{"compound": "L10 NiCu", "space_group": "P4/mmm", "method": "PET-OMat-S (machine-learned potential)", "formation energy [eV/atom]": 0.0}
{"compound": "4H-SnS2", "experimental value": "SnS2 (P-3m1): formation enthalpy = -167 kJ/mol (298 K)", "method": "DFT-LDA", "remark": "doubtful: it includes the strain energy of another functional's geometry", "formation energy [eV/atom]": -0.5}
{"compound": "rhombohedral Al1 Co1 Ti2", "space_group": "R3m, No. 160", "method": "PET-OMat-S (machine-learned potential)", "formation energy [eV/atom]": -0.1}
{"compound": "hexagonal Al3 C6 Ti4", "space_group": "P63/mmc, No. 194", "method": "MACE-MPA-0 (machine-learned potential)", "formation energy [eV/atom]": -0.5}